DFT results

At the r²SCAN level, BaIrGe (100) in No. 129 (6.3 Å film) shows an average nearest-neighbour interatomic distance of 2.667 Å, a height difference between the highest and lowest nuclei in the film of 5.484 Å and a separation of the closest pair of atoms of 2.417 Å.

At the LDA level, a neutral niobium vacancy in Ti3Nb2Al2 in No. 166 (28-atom cell, from the pure elements) (remark: doubtful: it includes the strain energy of another functional's geometry) shows an E_form of 2.60 eV.

At the HSE level, a (100)-oriented film of V5Mo2 (about 9 Å thick ({332} on the underlying cubic axes)) shows a work function φ of 3.84 eV.

At the GGA-PBEsol level, P substituting for Te in Sc4As3Te in Cmmm (1 in 4) shows a substitutional energy of -0.61 eV.

According to r²SCAN, a neutral copper vacancy in CoCuSnBi in No. 156 (36-atom cell, from the pure elements) has an E_form of 0.35 eV.

According to r²SCAN+D3(BJ), bismuth replacing selenium (3-fold site) in TiSe5 in No. 63 (10% Bi) has a calculated energy gap between occupied and unoccupied states of 0.000 eV.

At the r²SCAN level, LaTaGe in No. 129 shows a unit-cell edge length a of 4.078 Å, a c-axis lattice parameter of 8.448 Å, a crystallographic density D_x of 9.276 g/cm³, an average nearest-neighbour interatomic distance of 2.866 Å and a separation of the closest pair of atoms of 2.754 Å.

At the HSE level, a neutral Te interstitial in SrCuTeO6 in P312 (27-atom cell) shows a total magnetic moment per cell of 3 μB and a largest on-site spin moment of 0.772 μB.

According to GGA-PBEsol, NbPt8 (001) in No. 139 (5.9 Å film) has an electronic density of states near the Fermi level (within about 0.2 eV) of 0.968 states/eV per atom.

At the GGA-PBEsol level, tungsten replacing scandium in Sc4Ir7Ge6 in No. 229 (1 in 8) shows a substitutional energy of 3.93 eV.

According to GGA-PBEsol, tin replacing silicon in LaMn2BSi2 in No. 123 (1 in 8) has a substitutional energy of 1.05 eV.

At the PBEsol+DMFT level, cobalt replacing manganese in MnPtPd2 in No. 123 (1 in 8) shows a maximum long-time d-shell magnetic moment in the paramagnetic phase of 4.034 μB and a largest unscreened (instantaneous) d-shell local moment of 4.125 μB.

At the r²SCAN level, Pb substituting for Si (site 3 of 5) in Ti4Nb4Si5Ge3 in Pm (1 in 10) shows a unit-cell edge length a of 8.913 Å, a lattice parameter b of 3.607 Å, a c-axis lattice parameter of 9.006 Å, a mean distance between the dopant and its 12 nearest neighbours of 2.950 Å and a relative change in mean atomic volume of 3.137 %.

When NpAs2 (P4/nmm) is measured, the ordered moment is 1.45 μB (ZrSiS type, for Np). According to PBEsol+SOC, NpAs2 in P4/nmm has an electronic density of states near the Fermi level (within about 0.2 eV) of 1.669 states/eV per atom, a largest on-site spin moment of 2.438 μB and a maximum magnitude of the site-projected orbital moment of 2.591 μB.

At the r²SCAN level, W2Co2Cu3Ni in No. 69 shows a crystallographic density D_x of 12.58 g/cm³, an average nearest-neighbour interatomic distance of 2.442 Å, a unit-cell edge length a of 6.737 Å, a lattice parameter b of 7.074 Å, a c-axis lattice parameter of 8.144 Å and an average distance between Co and its 12 nearest neighbours of 2.594 Å.

At the rev-vdW-DF2 level, Ba3HfZr2P6 in C2/m shows an electronic density of states near the Fermi level (within about 0.4 eV) of 0.220 states/eV per atom.